Calculated properties

At the DFT-r2SCAN level, the vacancy-hydrogen pair (V_{Hf}–H_{i}) in baddeleyite-type HfO2 (net spin 0 μB at charge +1 and 1 μB at charge 0, in a metastable form at charge 0) (remark: such energies were too low in their lab check) shows a vertical PL energy, conduction band electron captured by the defect at q = +1 of 0.21 eV. At the DFT-r2SCAN level, the phosphorus-hydrogen pair (P_{C}–H_{i}) in 4H-SiC (P6_3mc, no. 186) (on the quasi-cubic site of C, net spin 1 μB at charge +1 and 0 μB at charge 0, in a metastable form at charge +1) (remark: one charge is never the lowest (negative U); such energies were too low in their lab check) shows a vertical PL energy, conduction band electron captured by the defect at q = +1 of 1.96 eV and a vertical optical ionization energy, hole to the valence band, initial charge state +1 of 0.65 eV. At the DD-r2SCAN level, a nitrogen-on-oxygen substitution in cubic In2O3 (net spin 1 μB at charge 0 and 0 μB at charge -1) (remark: the host also self-traps holes; such values missed their lab check) shows a classical (Franck-Condon) emission energy for radiative hole capture at charge -1 of 1.52 eV. According to DFT-r2SCAN, the beryllium-zinc pair (Be_{Ga}–Zn_{Ga}) in wurtzite GaN (P6_3mc, no. 186) (net spin 1 μB at charge -1 and 0 μB at charge -2) (remark: the pair isn't bound at some charges; such energies were too low in their lab check) has a vertical PL energy, conduction band electron captured by the defect at q = -1 of 1.36 eV and a vertical optical ionization energy, hole to the valence band, initial charge state -1 of 1.01 eV.